Simulation summary

compound; space group; system; functional; remark; result
CsRbHOCl (010); Cm; slab thickness = 10.8 Å; DFT-HSE06; -; theoretical band-gap energy 3.3 eV
CdHg3Zn4Te8; Pmm2; Al substituting for Hg (site 2 of 2), 1 in 6; DFT-r2SCAN; -; "length of lattice vector a 4.476 Å; unit-cell parameter b 8.990 Å; c-axis length 12.67 Å; average distance from the dopant site to its 4 nearest neighbors 2.663 Å; change in cell volume per atom -0.093 %"
ScHf2Zn9; C2/m; (100) surface, 8.4 Å film; DFT-HSE06; doubtful: it includes the strain energy of another functional's geometry; surface formation energy 1.5 J/m²
MoPt (101); P4/mmm; slab thickness = 11.3 Å; DFT-HSE06; -; work function φ 5.1 eV
Nb₂CSe₂; P3̄m1; substitutional nitrogen on the carbon site, 11.1% N doping; rVV10; doubtful: the cells may differ in a second way, such as a distortion that only some of them made, so their differences needn't come from the stated change; DOS near E_F (about ±0.4 eV) 0.270 states/eV per atom
PtAg₃; Pm3̄m; substitutional magnesium on the silver site, 1 out of 24; r2SCAN+D3(BJ); -; DOS near E_F (about ±0.4 eV) 0.256 states/eV per atom
Ni2CuS6; C2/m; -; HISS+SOC; -; theoretical band-gap energy 0.0 eV
Ni₅AgIn₉; P31m; neutral indium-on-nickel antisite defect (next to 8 In and 3 Ni), pure-element reservoirs, 30-atom supercell; DFT-PBEsol; -; energy of formation 1.8 eV